* Ni3RuSi8 (space group Pm-3m): GGA-PBE (remark: doubtful) density of states within about 0.4 eV of the Fermi energy 0.242 states/eV per atom
* trigonal WTaSeTe3 (space group #156), vanadium-on-W substitution, 1 out of 4: LDA (remark: doubtful) density of states within about 0.4 eV of the Fermi energy 0.546 states/eV per atom
* orthorhombic YZrB4 (space group #71): SevenNet-0 (machine-learned potential) shear modulus (VRH average) 115.1 GPa, VRH Young's modulus 288.2 GPa, largest normal-mode wavenumber at the simulation cell's Brillouin-zone center 674.9 cm-1, Poisson's ratio (Voigt–Reuss–Hill average) 0.252, polycrystalline longitudinal sound velocity 7.889 km/s, transverse acoustic velocity vT in polycrystalline form 4.542 km/s
* trigonal HfZr2N3 (space group #164): GGA-PBE density of states within about 0.4 eV of the Fermi energy 0.314 states/eV per atom
* hexagonal CuAl2SiN4 (space group #187), Ni-on-Cu substitution, 1 out of 4: GGA-PBEsol a-axis length 3.158 Å, unit cell dimension c 9.132 Å, average distance from the dopant site to its 3 nearest neighbors 1.777 Å, lattice volume change on a per-atom basis -0.300 %
* monoclinic ordered Sc0.6Al0.4N (space group #12): MACE-MPA-0 (machine-learned potential) E_f -1.58 eV per atom
* tetragonal In4GaPAs4 (space group #119): MACE-MPA-0 (machine-learned potential) c44 34.38 GPa, Poisson's ratio (Voigt–Reuss–Hill average) 0.317, calculated Vickers hardness (empirical relation) 3.576 GPa, polycrystalline longitudinal sound velocity 4.154 km/s, transverse acoustic velocity vT in polycrystalline form 2.151 km/s, elastic Debye temperature θD 236.4 K
* cubic Ta6InSn (space group #200), neutral In-on-Ta antisite defect, 32-atom cell, μi = μi(pure element): GGA-PBE defect formation energy 0.41 eV
* SnGeCr2Te6, two-dimensional (2D) nanosheet: LDA (remark: doubtful) work function Φ 4.81 eV
* CoNiGeSi, (001) film, about 9 Å thick (on the ordered crystal's own axes), with Pt for the outermost Co: r²SCAN work function Φ 4.74 eV
* L10 FeNi (space group P4/mmm): AM05 density of states within about 0.2 eV of the Fermi energy 0.636 states/eV per atom, mean Fermi velocity ⟨vF⟩ 4.558 10⁵ m/s, spin polarization P close to the Fermi level -30.16 %, maximum local spin moment 2.485 μ_B [measured: Fe0.5Ni0.5 (alloy, Fm-3m): ordered moment 2.54 μB (single crystal, for Fe, 300 K, disordered, neutron scattering)]
* Sn5C4Ge (space group R3m), (11-20) surface, 3.7 Å film: r²SCAN mean nearest-neighbor separation 2.114 Å, film thickness (nucleus to nucleus) 3.433 Å, shortest interatomic distance 2.048 Å